SG4 gives Ta2Nb [C2/m] a theoretical band gap of 0.00 eV.